Simulation summary

## interstitial H near the interface of nitrided SiO2 on Si0.75Ge0.25(110) strained to Si, 5.1 Å into the amorphous SiO2 from interface 2, bonded to 1 O at charge +1, bonded to 1 Si at charge -1
TASK results
remark: one site in one model; one charge is only metastable; its depth differs with its charge; the same calculation in HSE06 missed its lab check
Fermi level position above the Si0.75Ge0.25 VBM where the stable charge state changes between +1 and 0: 0.92 eV
Fermi level position above the Si0.75Ge0.25 VBM where the stable charge state changes between 0 and -1: -0.76 eV

## Si vacancy close to the interface of a Si0.75Ge0.25 epilayer pseudomorphically strained to Si(001), 3.4 angstroms inside the Si0.75Ge0.25 from interface 1
TASK results
remark: one site in one model; one charge is only metastable; the same calculation in HSE06 missed its lab check
Fermi level position above the Si0.75Ge0.25 VBM where the stable charge state changes between +2 and +1: -0.35 eV